1. Li2CdGeS4 in I-42m: DFT-PBEsol arithmetic mean of the Voigt and Reuss shear moduli 17.27 GPa, Young's modulus (Voigt–Reuss–Hill average) 45.85 GPa, C11 64.91 GPa, C12 45.32 GPa, C13 34.03 GPa
2. CuCo4Ta3 in Pmmm, #47: MACE-MPA-0 (machine-learned potential) arithmetic mean of the Voigt and Reuss shear moduli 61.59 GPa, Young's modulus (Voigt–Reuss–Hill average) 168.2 GPa, Poisson's ratio (Hill) 0.366, polycrystalline longitudinal elastic wave velocity v_l 4.705 km s⁻¹, transverse sound velocity v_t of the polycrystalline aggregate 2.166 km s⁻¹, Debye temperature from elastic wave velocities 306.5 K
3. AlInZn3Se6 in R3, #146: MACE-MPA-0 (machine-learned potential) arithmetic mean of the Voigt and Reuss shear moduli 21.46 GPa, Young's modulus (Voigt–Reuss–Hill average) 55.08 GPa, C11 71.14 GPa, C12 32.19 GPa, C13 22.04 GPa, C33 86.32 GPa
4. IrLi2NaH6 in P-3m1, #164: DFT-PBEsol arithmetic mean of the Voigt and Reuss shear moduli 14.45 GPa, Young's modulus (Voigt–Reuss–Hill average) 36.32 GPa, C11 61.18 GPa, C12 11.05 GPa, C13 0.66 GPa
5. LiAuS in Cmcm, #63: DFT-PBEsol arithmetic mean of the Voigt and Reuss shear moduli 8.96 GPa, Young's modulus (Voigt–Reuss–Hill average) 24.23 GPa, Poisson's ratio (Hill) 0.353, polycrystalline longitudinal elastic wave velocity v_l 2.393 km s⁻¹, transverse sound velocity v_t of the polycrystalline aggregate 1.141 km s⁻¹
6. AlZnNi4Ti2 in P-3m1, #164, with the lattice vectors of Hf2Ni4ZnAl: SevenNet-0 (machine-learned potential) arithmetic mean of the Voigt and Reuss shear moduli 31.95 GPa, Young's modulus (Voigt–Reuss–Hill average) 87.33 GPa, C11 153.8 GPa, C12 90.30 GPa, C13 78.79 GPa, C33 180.1 GPa
7. Y3IrCuNiAl3 in P-62c: SevenNet-0 (machine-learned potential) arithmetic mean of the Voigt and Reuss shear moduli 22.19 GPa, Young's modulus (Voigt–Reuss–Hill average) 61.71 GPa, largest normal-mode wavenumber at the simulation cell's Brillouin-zone center 295.4 cm⁻¹, total energy with respect to the P-6-ordered phase 3.078 meV/atom, Poisson's ratio (Hill) 0.390, polycrystalline longitudinal elastic wave velocity v_l 4.395 km s⁻¹
8. Y4Li2InGa in R-3m: PET-OMat-S (machine-learned potential) arithmetic mean of the Voigt and Reuss shear moduli 27.60 GPa, Young's modulus (Voigt–Reuss–Hill average) 69.38 GPa, C11 90.22 GPa, C12 30.63 GPa, C13 21.51 GPa, C33 100.7 GPa
9. Zn2Au in Immm, #71: PET-OMat-S (machine-learned potential) (remark: doubtful) arithmetic mean of the Voigt and Reuss shear moduli 17.99 GPa, Young's modulus (Voigt–Reuss–Hill average) 50.64 GPa, Poisson's ratio (Hill) 0.407, polycrystalline longitudinal elastic wave velocity v_l 3.176 km s⁻¹, transverse sound velocity v_t of the polycrystalline aggregate 1.256 km s⁻¹, Debye temperature from elastic wave velocities 168.5 K
10. Ni2PtGe4 in R-3m, #166: PET-OMat-S (machine-learned potential) arithmetic mean of the Voigt and Reuss shear moduli 49.27 GPa, Young's modulus (Voigt–Reuss–Hill average) 130.6 GPa, C11 176.3 GPa, C12 114.5 GPa, C13 70.71 GPa, C33 255.9 GPa
11. CaH2Se2 in P-3m1, on the lattice of CaH2S2: rVV10 arithmetic mean of the Voigt and Reuss shear moduli 10.63 GPa, Young's modulus (Voigt–Reuss–Hill average) 29.17 GPa, C11 54.09 GPa, C12 35.53 GPa, C13 28.31 GPa
12. Li2PbCrO4 in I-42m: SevenNet-l3i5 (machine-learned potential) (remark: doubtful: the cell is unstable against strain in DFT) arithmetic mean of the Voigt and Reuss shear moduli 22.13 GPa, Young's modulus (Voigt–Reuss–Hill average) 59.39 GPa, C11 128.0 GPa, C12 39.22 GPa, C13 49.14 GPa, C33 63.14 GPa